Er₂Zn₁₇ [R-3m, No. 166]
functional: r2SCAN meta-GGA
absorption of a small sphere in water (400 to 700 nm): 8.7 μm²/μm³
absorption of a small sphere in water (700 to 1350 nm): 4.3 μm²/μm³

ScAgAl [P63/mmc]
functional: r2SCAN meta-GGA
absorption of a small sphere in water (400 to 700 nm): 24 μm²/μm³
absorption of a small sphere in water (700 to 1350 nm): 5.5 μm²/μm³

Pd₆InAs [P4/mmm, No. 123]
functional: r2SCAN meta-GGA
absorption of a small sphere in water (400 to 700 nm): 12 μm²/μm³
absorption of a small sphere in water (700 to 1350 nm): 3.1 μm²/μm³

ZrAl2 [P63/mmc]
functional: r2SCAN meta-GGA
absorption of a small sphere in water (400 to 700 nm): 11 μm²/μm³
absorption of a small sphere in water (700 to 1350 nm): 3.8 μm²/μm³

Sr2Pd4GeSi3 [P-4m2]
functional: r2SCAN meta-GGA
absorption of a small sphere in water (400 to 700 nm): 39 μm²/μm³
absorption of a small sphere in water (700 to 1350 nm): 3.7 μm²/μm³

ScCo2Si4 [Pnma]
functional: r2SCAN meta-GGA
absorption of a small sphere in water (400 to 700 nm): 10 μm²/μm³
absorption of a small sphere in water (700 to 1350 nm): 5.3 μm²/μm³

Rh₂IrZn₉ [P-1, No. 2]
functional: r2SCAN meta-GGA
absorption of a small sphere in water (400 to 700 nm): 16 μm²/μm³
absorption of a small sphere in water (700 to 1350 nm): 5.5 μm²/μm³

ScBe₅ [P6/mmm, No. 191]
functional: r2SCAN meta-GGA
absorption of a small sphere in water (400 to 700 nm): 18 μm²/μm³
absorption of a small sphere in water (700 to 1350 nm): 9.1 μm²/μm³

Ca₂Zr₂BiSb [P4mm, No. 99]
functional: r2SCAN+rVV10
absorption of a small sphere in water (400 to 700 nm): 12 μm²/μm³
absorption of a small sphere in water (700 to 1350 nm): 4.8 μm²/μm³

YPt2Zn [R-3m]
functional: r2SCAN meta-GGA
absorption of a small sphere in water (400 to 700 nm): 18 μm²/μm³
absorption of a small sphere in water (700 to 1350 nm): 5.1 μm²/μm³

Y₃Rh₂Cu [P-3m1, No. 164]
functional: r2SCAN meta-GGA
absorption of a small sphere in water (400 to 700 nm): 25 μm²/μm³
absorption of a small sphere in water (700 to 1350 nm): 6.5 μm²/μm³

MnCo₂ [Fd-3m, No. 227]
functional: r2SCAN meta-GGA
absorption of a small sphere in water (400 to 700 nm): 14 μm²/μm³
absorption of a small sphere in water (700 to 1350 nm): 5.3 μm²/μm³

LaPd₃Si [P4mm, No. 99]
functional: r2SCAN meta-GGA
absorption of a small sphere in water (400 to 700 nm): 19 μm²/μm³
absorption of a small sphere in water (700 to 1350 nm): 5.8 μm²/μm³

Sc₂ZrO [Cmmm, No. 65]
functional: r2SCAN meta-GGA
absorption of a small sphere in water (400 to 700 nm): 20 μm²/μm³
absorption of a small sphere in water (700 to 1350 nm): 6.3 μm²/μm³

Ho₂Ni₃Si₅ [Ibam, No. 72]
functional: r2SCAN meta-GGA
absorption of a small sphere in water (400 to 700 nm): 13 μm²/μm³
absorption of a small sphere in water (700 to 1350 nm): 5.8 μm²/μm³

Sr₂Pd₂Ga [Immm, No. 71]
functional: r2SCAN meta-GGA
absorption of a small sphere in water (400 to 700 nm): 31 μm²/μm³
absorption of a small sphere in water (700 to 1350 nm): 6.2 μm²/μm³

SrGaSn₂ [C2/c, No. 15]
functional: r2SCAN meta-GGA
absorption of a small sphere in water (400 to 700 nm): 12 μm²/μm³
absorption of a small sphere in water (700 to 1350 nm): 4.3 μm²/μm³

ScTi₂PtN [I4/mcm, No. 140]
functional: r2SCAN meta-GGA
absorption of a small sphere in water (400 to 700 nm): 15 μm²/μm³
absorption of a small sphere in water (700 to 1350 nm): 4.0 μm²/μm³

Y3Co4B4C3 [I4/mmm]
functional: r2SCAN meta-GGA
absorption of a small sphere in water (400 to 700 nm): 18 μm²/μm³
absorption of a small sphere in water (700 to 1350 nm): 5.7 μm²/μm³

K₃CeF₈ [Pm-3m, No. 221]
functional: r2SCAN meta-GGA
absorption of a small sphere in water (400 to 700 nm): 1.7 μm²/μm³
absorption of a small sphere in water (700 to 1350 nm): 0.79 μm²/μm³

Yb₃Si₅ [P-62m, No. 189]
functional: r2SCAN meta-GGA
absorption of a small sphere in water (400 to 700 nm): 14 μm²/μm³
absorption of a small sphere in water (700 to 1350 nm): 6.1 μm²/μm³

V₂Fe₃Rh₃ [Pmmm, No. 47]
functional: r2SCAN meta-GGA
absorption of a small sphere in water (400 to 700 nm): 7.8 μm²/μm³
absorption of a small sphere in water (700 to 1350 nm): 3.1 μm²/μm³

Y₃Mg₃PdCuAg [P-6, No. 174]
functional: r2SCAN meta-GGA
absorption of a small sphere in water (400 to 700 nm): 25 μm²/μm³
absorption of a small sphere in water (700 to 1350 nm): 5.4 μm²/μm³

Cu2Au5In [I4/mmm]
functional: r2SCAN meta-GGA
absorption of a small sphere in water (400 to 700 nm): 25 μm²/μm³
absorption of a small sphere in water (700 to 1350 nm): 1.9 μm²/μm³